Simulation summary

Task: estimate the PET-OMAD-S (machine-learned potential) result for the (11-20) surface of Si5C (space group P3m1) (3.6 Å film) (remark: doubtful).
Answer: surface formation energy 0.8 J m-2